Simulation summary

formula	system	theory	remark	result
the reaction SiH2Cl* → SiH2* + Cl* on W(110)	-	rev-vdW-DF2	not checked against measurements	energy change of the surface reaction, each species adsorbed on its own -0.80 eV
the reaction cyclo[C(CCH2)CCHCHCH]* → cyclo[CCCHCHCH]* + CH2C* on Si-terminated NiSi2(111)	-	optB88-vdW//rev-vdW-DF2	not checked against measurements	energy change of the surface reaction, each species adsorbed on its own 0.54 eV
Al(CH₃)₃Cl* + TiCl₃* ⟶ Al(CH₃)₂Cl* + Ti(CH₃)Cl₃* step at the Al-terminated γ-TiAl (110) slab	-	optB88-vdW//rev-vdW-DF2	this method puts whole depositions too far uphill	energy change of the surface reaction, each species adsorbed on its own -0.82 eV
the reaction SiBr* + H* → HBr* + Si* on Si-terminated TaSi2(10-12)	-	rev-vdW-DF2	not checked against measurements	energy change of the surface reaction, each species adsorbed on its own 1.39 eV
reaction HCl* → Cl* + H* on Si-terminated CoSi2(111) precovered with 2.0 Co(Cp) per nm²	slab cell with a surface area of 1.49 nm²	optB88-vdW//rev-vdW-DF2	not checked against measurements	energy change of the surface reaction, each species adsorbed on its own -1.04 eV
dissociation of Al(N(CH₃)₂)2(Me-amd)* into Al(N(CH₃)₂)2* and Me-amd* on Al/Co-terminated CoAl(110)	Me-amd: N,N'-dimethylacetamidinate	RPBE//rev-vdW-DF2	this method puts whole depositions too far uphill	energy change of the surface reaction, each species adsorbed on its own -0.79 eV
amorphous SiO₂ with 4.1 OH/nm²	reaction O-H* + MoCl5 → O-MoCl4* + HCl at a full inhibitor layer of butanoic acid (bound by nPrCOOH + OH* → C4H7O2* + H2O; 3.4 per nm²), less one molecule per cell,, in-plane cell area 1.45 nm²	rev-vdW-DF2//r2SCAN+rVV10	not checked against measurements; one patch of a glass that a learned potential made; the separated products may be too high; the slab has a lower form	overall reaction energy, separated reactants to separated products -0.53 eV
loss of one H atom from adsorbed SiHI₂ to the Mo(111) surface, leaving SiI₂* and H*	-	rev-vdW-DF2	not checked against measurements	energy change of the surface reaction, each species adsorbed on its own -0.42 eV
loss of one H atom from adsorbed CH₂CHC to the Ir(211) surface, leaving CH₂CC* and H*	-	rev-vdW-DF2	not checked against measurements	energy change of the surface reaction, each species adsorbed on its own -0.38 eV
amorphous Al₂O₃ with 7.2 OH/nm²	reaction O-[C4H12NSi]* + MoCp2H2 → O-MoH(C5H5)2* + [C4H12NSi]H (MoCp2H2 = bis(cyclopentadienyl)dihydridomolybdenum) at a full inhibitor layer of bis(dimethylamino)dimethylsilane (bound by SiMe2(NMe2)2 + H* → SiC4H12N* + C2H7N; 1.8 per nm²), in-plane cell area 1.11 nm²	rev-vdW-DF2//r2SCAN+rVV10	not checked against measurements; one patch of a glass that a learned potential made; the separated products may be too high; the slab has a lower form	overall reaction energy, separated reactants to separated products 1.96 eV
reaction Mo(NH2)(Cp)* → MoCp(NH)* + H* on Mo/N-terminated β-Mo2N(001)	-	rev-vdW-DF2	this method puts whole depositions too far uphill	energy change of the surface reaction, each species adsorbed on its own -0.32 eV
organosilicate glass (SiCOH) with one methyl group to three Si (modelled as Si30C10O55H30)	reaction Si-CH3 + HF → Si-F + CH4 of one molecule with one Si-CH3 bond, lowest found in a search over such bonds	rev-vdW-DF2 on r2SCAN+rVV10 geometries	the same calculation in r2SCAN+rVV10 missed its lab check on reaction energies; the glass is a bond-switching model	ΔE_rxn (vs. free molecule + empty glass, by-product removed to the gas phase, negative = favourable) -1.50 eV